Relaxed structures from a DFT study of Ru(acac)2(CO)2 adsorbed on Ru(0001) precovered with 13.2 Al per nm²

They can include metastable forms and reference structures, such as a clean host or a free molecule. Learned potentials proposed many of the starting structures, and made any amorphous part.

A slab (Al21C12H14O6Ru101), relaxed in rev-vdW-DF2 with the first 50 atoms held:
154
Lattice="13.5531 0 0 -6.7765 11.7373 0 0 0 30" pbc="T T F"
Ru 0 1.565 6
Ru 2.711 1.565 6
Ru 5.421 1.565 6
Ru 8.132 1.565 6
Ru 10.842 1.565 6
Ru -1.355 3.912 6
Ru 1.355 3.912 6
Ru 4.066 3.912 6
Ru 6.777 3.912 6
Ru 9.487 3.912 6
Ru -2.711 6.26 6
Ru 0 6.26 6
Ru 2.711 6.26 6
Ru 5.421 6.26 6
Ru 8.132 6.26 6
Ru -4.066 8.607 6
Ru -1.355 8.607 6
Ru 1.355 8.607 6
Ru 4.066 8.607 6
Ru 6.776 8.607 6
Ru -5.421 10.955 6
Ru -2.711 10.955 6
Ru 0 10.955 6
Ru 2.711 10.955 6
Ru 5.421 10.955 6
Ru 1.355 0.782 8.138
Ru 4.066 0.782 8.138
Ru 6.777 0.782 8.138
Ru 9.487 0.782 8.138
Ru 12.198 0.782 8.138
Ru 0 3.13 8.138
Ru 2.711 3.13 8.138
Ru 5.421 3.13 8.138
Ru 8.132 3.13 8.138
Ru 10.843 3.13 8.138
Ru -1.355 5.477 8.138
Ru 1.355 5.477 8.138
Ru 4.066 5.477 8.138
Ru 6.777 5.477 8.138
Ru 9.487 5.477 8.138
Ru -2.711 7.825 8.138
Ru 0 7.825 8.138
Ru 2.711 7.825 8.138
Ru 5.421 7.825 8.138
Ru 8.132 7.825 8.138
Ru -4.066 10.172 8.138
Ru -1.355 10.172 8.138
Ru 1.355 10.172 8.138
Ru 4.066 10.172 8.138
Ru 6.777 10.172 8.138
Ru 2.709 1.556 10.242
Ru 5.413 1.561 10.248
Ru 10.843 1.566 10.248
Ru -1.355 3.912 10.233
Ru 4.076 3.914 10.238
Ru 6.78 3.908 10.239
Ru 9.492 3.906 10.248
Ru -2.716 6.263 10.229
Ru 0.011 6.268 10.235
Ru -4.067 8.615 10.244
Ru -1.346 8.608 10.231
Ru 6.759 8.616 10.247
Ru -5.423 10.952 10.246
Ru -0.006 10.951 10.25
Ru 2.711 10.961 10.248
Ru -0.001 1.565 10.263
Ru 8.134 1.558 10.252
Ru 1.355 3.907 10.253
Ru 2.719 6.256 10.261
Ru 5.427 6.268 10.253
Ru 8.127 6.254 10.255
Ru 1.358 8.607 10.257
Ru 4.067 8.607 10.252
Ru -2.717 10.946 10.253
Ru 5.42 10.963 10.268
Ru 2.738 3.105 12.345
Ru -1.356 5.489 12.318
Ru -2.699 7.837 12.32
Ru 8.12 7.836 12.35
Ru 1.365 0.766 12.355
Ru 4.064 0.764 12.376
Ru 6.769 0.78 12.374
Ru 9.492 0.794 12.411
Ru 12.194 0.799 12.424
Ru -0.009 3.135 12.381
Ru 5.44 3.119 12.358
Ru 8.129 3.135 12.37
Ru 10.868 3.145 12.38
Ru 6.79 5.442 12.369
Ru 1.37 5.465 12.381
Ru 4.082 5.469 12.394
Ru 9.501 5.472 12.437
Ru -0.002 7.822 12.421
Ru 2.705 7.824 12.378
Ru 5.435 7.837 12.435
Ru -4.096 10.161 12.388
Ru -1.359 10.167 12.38
Ru 1.355 10.174 12.387
Ru 4.059 10.185 12.378
Ru 6.787 10.195 12.383
Al -4.087 7.216 14.274
Al 8.038 1.679 14.417
Al 1.429 3.792 14.389
Al 4.119 3.856 14.449
Al 8.122 4.593 14.437
Al -2.494 4.662 14.401
Al -0.049 6.077 14.395
Al 5.583 6.232 14.413
Al -1.505 8.533 14.447
Al 4.081 8.624 14.448
Al 2.666 1.426 14.481
Al 0.07 1.542 14.451
Al 5.389 1.584 14.486
Al 10.825 1.815 14.531
Al 2.733 6.229 14.506
Al 1.323 8.567 14.508
Al 7.117 8.756 14.471
Al -2.877 10.866 14.473
Al -0.051 10.937 14.487
Al 2.716 11.011 14.49
Al 5.501 10.971 14.489
O -1.034 5.04 15.624
O 10.011 4.227 15.903
O 7.832 5.616 15.936
C -3.097 7.16 16.042
C 6.577 6.332 16.205
O -1.995 7.809 16.151
C 10.607 2.942 16.384
C 6.855 7.813 16.472
H 5.901 8.363 16.549
C -0.812 4.268 16.76
H 8.649 2.173 16.976
C -1.647 3.244 17.043
H 1.311 4.537 17.036
Ru 9.543 5.952 17.123
H 5.716 4.593 17.188
C 9.655 2.329 17.398
C 5.909 5.657 17.4
C 0.36 4.671 17.584
H 4.942 6.137 17.616
C 7.688 8.227 17.567
H 6.746 10.182 17.617
H 10.03 1.352 17.738
H -1.399 2.644 17.922
H 0.288 5.737 17.851
O 8.618 7.538 18.101
C 7.483 9.589 18.174
H -5.11 10.126 18.203
H 9.563 2.994 18.28
H 6.539 5.721 18.307
C -2.723 5.945 18.433
H 0.403 4.079 18.507
H 7.143 9.472 19.215
O -1.979 5.988 19.328

A slab (Al21Ru100), relaxed in rev-vdW-DF2 with the first 50 atoms held:
121
Lattice="13.5531 0 0 -6.7765 11.7373 0 0 0 30" pbc="T T F"
Ru 0 1.565 6
Ru 2.711 1.565 6
Ru 5.421 1.565 6
Ru 8.132 1.565 6
Ru 10.842 1.565 6
Ru -1.355 3.912 6
Ru 1.355 3.912 6
Ru 4.066 3.912 6
Ru 6.777 3.912 6
Ru 9.487 3.912 6
Ru -2.711 6.26 6
Ru 0 6.26 6
Ru 2.711 6.26 6
Ru 5.421 6.26 6
Ru 8.132 6.26 6
Ru -4.066 8.607 6
Ru -1.355 8.607 6
Ru 1.355 8.607 6
Ru 4.066 8.607 6
Ru 6.776 8.607 6
Ru -5.421 10.955 6
Ru -2.711 10.955 6
Ru 0 10.955 6
Ru 2.711 10.955 6
Ru 5.421 10.955 6
Ru 1.355 0.782 8.138
Ru 4.066 0.782 8.138
Ru 6.777 0.782 8.138
Ru 9.487 0.782 8.138
Ru 12.198 0.782 8.138
Ru 0 3.13 8.138
Ru 2.711 3.13 8.138
Ru 5.421 3.13 8.138
Ru 8.132 3.13 8.138
Ru 10.843 3.13 8.138
Ru -1.355 5.477 8.138
Ru 1.355 5.477 8.138
Ru 4.066 5.477 8.138
Ru 6.777 5.477 8.138
Ru 9.487 5.477 8.138
Ru -2.711 7.825 8.138
Ru 0 7.825 8.138
Ru 2.711 7.825 8.138
Ru 5.421 7.825 8.138
Ru 8.132 7.825 8.138
Ru -4.066 10.172 8.138
Ru -1.355 10.172 8.138
Ru 1.355 10.172 8.138
Ru 4.066 10.172 8.138
Ru 6.777 10.172 8.138
Ru 8.135 1.558 10.247
Ru 10.844 1.557 10.248
Ru -1.353 3.91 10.232
Ru 4.072 3.915 10.246
Ru 6.776 3.911 10.235
Ru 9.488 3.914 10.243
Ru -2.715 6.258 10.24
Ru 0.004 6.264 10.239
Ru 5.423 6.264 10.24
Ru 8.136 6.262 10.248
Ru -4.068 8.6 10.249
Ru -1.352 8.61 10.246
Ru 6.777 8.603 10.24
Ru -5.426 10.959 10.232
Ru -2.705 10.952 10.237
Ru 5.418 10.96 10.245
Ru 0 1.564 10.26
Ru 2.711 1.562 10.255
Ru 5.421 1.56 10.252
Ru 1.356 3.917 10.253
Ru 2.712 6.259 10.255
Ru 1.356 8.607 10.252
Ru 4.064 8.609 10.256
Ru -0.001 10.955 10.252
Ru 2.714 10.957 10.253
Ru 8.132 3.147 12.348
Ru 10.849 3.147 12.343
Ru -1.365 5.464 12.34
Ru 6.792 5.465 12.349
Ru -2.722 7.81 12.345
Ru -4.088 10.164 12.337
Ru 6.801 10.155 12.343
Ru 1.359 0.773 12.371
Ru 4.064 0.77 12.392
Ru 6.785 0.793 12.406
Ru 9.492 0.798 12.416
Ru 12.205 0.784 12.416
Ru -0.003 3.135 12.37
Ru 2.72 3.13 12.377
Ru 5.44 3.13 12.363
Ru 1.349 5.479 12.393
Ru 4.098 5.481 12.391
Ru 9.494 5.469 12.419
Ru -0.013 7.815 12.405
Ru 2.725 7.825 12.4
Ru 5.442 7.824 12.369
Ru 8.133 7.832 12.399
Ru -1.366 10.16 12.399
Ru 1.36 10.172 12.397
Ru 4.087 10.167 12.411
Al 2.67 1.534 14.477
Al 0.036 1.599 14.477
Al 5.408 1.615 14.49
Al 8.136 1.788 14.489
Al 10.886 1.785 14.482
Al 1.326 3.901 14.475
Al 4.191 3.949 14.47
Al -2.549 4.594 14.456
Al 7.98 4.618 14.466
Al -0.189 6.138 14.476
Al 2.758 6.234 14.488
Al 5.795 6.373 14.472
Al -4.037 7.118 14.472
Al -1.548 8.507 14.481
Al 1.325 8.582 14.488
Al 4.204 8.575 14.499
Al -5.456 9.493 14.453
Al -2.923 10.848 14.468
Al 5.656 10.889 14.48
Al -0.053 10.953 14.485
Al 2.763 11.003 14.485
